- Si5C3Ge2 [I-4m2], (001)-plane biaxial strain: +1.6%: SCAN calculated band gap 0.00 eV